Task: estimate the r2SCAN meta-GGA result for interfacial boron impurity on germanium lattice sites, NiGe(001) on Ge(001) (1.03×10¹⁴ per cm²) (remark: another sort of site lies lower; the contact is strongly strained; an idealized interface; this method failed its lab check).
Answer: energy with respect to the main interfacial site when replacing Ge in the germanium interior 0.42 eV, energy at the substitutional site in the seventh Ge atomic layer relative to the main interface site 0.38 eV, energy at the substitutional site in the third Ge atomic layer relative to the main interface site 0.17 eV, ΔE (substituting for Ge in Ge atomic layer 2, relative to the main interface site) 0.18 eV, ΔE (main interface site → interfacial interstitial site) -0.16 eV and energy change on moving the impurity from the main interface site to a substitutional site in the first germanium atomic layer 0.24 eV